monoclinic HfO₂, lutetium dopant on a hafnium site neighboring a tantalum dopant on a hafnium site, charge -1, spin 1/2, about C1 symmetry, nucleus: Ta with 7 O at 2.00 to 2.24 Å, part of the defect and with the most spin | PBEsol on HSE06 geometries (remark: transition-metal guests' couplings missed their lab check; the orbital term is left out, and may be large; the isotropic part lacks core polarization) | anisotropic hf constant b(¹⁸¹Ta) (defined by A∥ = a + 2b) -61.4 MHz
HfN (space group Fm-3m), germanium hopping between interstitial positions | RPBE on r2SCAN geometries (remark: not checked against measurements) | barrier to long-range 3D migration 3.10 eV | highest saddle-point energy along the Ge diffusion path relative to bulk Ge 11.29 eV
substrate-free 1L 2H-MoTe₂ with one Sc adatom | rev-vdW-DF2 (remark: the same atoms are lower as another defect; not checked against measurements) | binding energy of the free neutral atom to the sheet (positive if bound) 1.74 eV
6-atom Ru cluster on the bare GaN(10-10) surface, putative global minimum, unreacted with the surface | GGA-PBEsol (remark: the same calculation in r2SCAN+rVV10 missed its lab check; the intact adatom is only metastable; a larger cell may hold a lower, longer shape; the flat form isn't level) | energy gain per atom on clustering of isolated adatoms (positive if clustering is favorable) 1.99 eV
pristine RuAl (110) facet, Co atom (bonded to 4 C and Co, and to Ru and Al of the surface) of intact adsorbed dicobalt hexacarbonyl tert-butylacetylene, adsorbed at an areal density of 1.00/nm² | r2SCAN on r2SCAN+rVV10 geometries (remark: partly dissociated, with a bond stretched by over 18%; at best metastable, as a reacted form is lower) | Co Bader charge (ground state) 0.38 e | Q_Bader of Co (final state, incl. core-hole charge) 0.28 e | ΔN_Bader of the adsorbate (core-hole state minus ground state, overestimates charge transfer) 0.94
N substituting for O, with H added, near the a-Al₂O₃/a-In₃GaZn₂O₈ interface, in the amorphous In₃GaZn₂O₈, 0.1 Å away from interface 1 | HSE (remark: one site in one model; the passivant doesn't stay bonded at the defect; its depth differs with its charge; this method missed its lab check) | isotropic N-14 hyperfine coupling constant of the atom with the largest spin density, charge state +4 30.0 MHz
C interstitial near the Al₂O₃/4H-SiC(0001) interface, 3.6 Å into the 4H-SiC from interface 2, the C face, (000-1), of 4H-SiC against Al2O3, bonded to 1 C + 3 Si at charge +2, bonded to 1 C + 3 Si at charge -2 | HISS (remark: one site in one model; not converged with the cell's size; the same calculation in HSE06 missed its lab check) | thermodynamic transition level ε(+2/0) relative to the 4H-SiC valence band maximum 1.34 eV | thermodynamic transition level ε(0/-1) relative to the 4H-SiC valence band maximum 2.19 eV
gas-phase Co(acac)2 + NH$_2$ -> Co(CH$_3$C(O)CHC(CH$_2$)O)(acac) + NH$_3$, acac: acetylacetonate | PBE0-D3(BJ)//ωB97X-D3(BJ) (remark: the same calculation in ωB97M-V missed its lab check on activation energies) | activation enthalpy at 298 K (from separated reactants, quintet path) 9.3 kJ/mol